First-principles data

1. RbNa₂P (Pmmn): AM05 bulk elastic modulus 16 GPa
2. ZrGa₂ (P6/mmm), +4.5% shear strain between [0001] and [11-20]: r2SCAN (remark: without LO-TO splitting) top zone-centre optical mode 299 cm^-1
3. InSbS₂ (P4/mmm): r2SCAN volume per atom 23.2 A^3/atom
4. CaIn₂PbBr₆ (R3), +3% uniaxial strain along [0001], other dimensions held: HLE17 calculated minimum direct band gap 3.878 eV
5. Sr2Mg2SiGe (Pmc21): r2SCAN volume per atom 25.6 A^3/atom
6. AuGaTe2 (I-42d): HSE06 (remark: doubtful: the gap is so narrow that the bands may be inverted) hole effective mass mh* harmonically averaged over directions 0.062 m0
7. MgSO₄ (F4̄3m): HSE06 (remark: doubtful: it includes the strain energy of another functional's geometry) formation energy from the elements -2.09 eV atom⁻¹; vs experiment: MgSO4 (Cmcm): formation enthalpy = -1284.9 kJ/mol, or -2.2195 eV/atom (298 K)
8. ZrMo₃C₄ (I4/mmm): HSE06 calculated Eg 0.00 eV
9. ordered Sn₀.₅Si₀.₂₅Ge₀.₂₅O₂ (I4̄m2): PBEsol CBM effective mass 0.22 m0
10. Sc₆WO₁₂ (R3̄): r2SCAN static εr 30.0
11. Ba₂ZnCu (P4/mmm): PBEsol lowest zone-center optical phonon frequency (negative if imaginary) 49.78 cm^-1, e-ph resistivity at room temperature (I ∥ ab) 52.44 uOhm cm, phonon resistivity ρph parallel to c at room temperature 50.62 uOhm cm, electron-phonon coupling constant λ 1.093, mean free path of electrons at room temperature 2.339 nm
12. Sc₂RhZn₃ (R3̄m): HSE06 (remark: doubtful: it includes the strain energy of another functional's geometry) formation energy from the elements -0.58 eV atom⁻¹
13. Ca₂PdH₄ (I4/mmm): PBEsol θD from the mean sound velocity 421.4 K
14. Ga₄N₃As (P3m1), +1.5% uniaxial strain along [1-100]: PBEsol calculated Eg 0.00 eV
15. CaMg₂Al₂Se₆ (P1): r2SCAN (remark: doubtful: the cell and its end members may not have kept one structure) excess enthalpy over a mechanical mixture of R3 Mg₃Al₂Se₆ and R3 Ca₃Al₂Se₆ 18.57 meV/atom
16. In₃SbP₃As (Amm2): HSE06 (remark: without LO-TO splitting) top zone-centre optical mode 358 cm^-1